Simulation summary

NaVF₄ (sodium vanadium fluoride) (space group P2₁/c), (001) facet, slab thickness = 3.7 Å by GGA-PBEsol -> electron affinity 3.1 eV
NiPSe₃ (space group C2/m), ultrathin sheet, layer number N = 1 by rVV10 (remark: not the ground state) -> density of states within about 0.2 eV of the Fermi level 0.398 states/eV per atom, spin polarisation near the Fermi level -11.70 %, largest spin moment on one atom 1.145 μB
Fe₂Si (iron silicide) (space group P3̄m1) by r2SCAN meta-GGA (remark: doubtful) -> density of states within about 0.4 eV of the Fermi level 0.416 states/eV per atom, spin polarisation near the Fermi level 40.49 %, largest spin moment on one atom 2.767 μB
LaPdZnGe₂ (lanthanum palladium zinc germanide) (space group I4̄m2), neutral zinc antisite on the palladium site, 25-atom host supercell, chemical potentials taken from the elemental phases by r²SCAN+SOC (remark: doubtful: it includes the strain energy of another functional's geometry) -> defect formation energy 1.1 eV
TiMo₂Si₂C₅ (space group P3m1), indium replacing silicon (site 1 of 2), 1/8 substitution by GGA-PBEsol -> density of states within about 0.4 eV of the Fermi level 0.478 states/eV per atom
CsCrI₃ (cesium chromium iodide) (space group Pbcn) by BLYP -> calculated widest gap near the Fermi level 0.659 eV, calculated gap between filled and empty levels 0.000 eV
V₁₁Ru intermetallic (space group C2/m), iron replacing vanadium (site 3 of 5), 1/22 substitution by HSE06 hybrid DFT (remark: doubtful: this method may have relaxed the cell to another structure than the given one) -> density of states within about 0.4 eV of the Fermi level 0.816 states/eV per atom
YRu₂Ge₂ (yttrium ruthenium germanide) (space group I4/mmm), antimony replacing germanium, 1/10 substitution by r²SCAN+SOC -> substitution energy 0.6 eV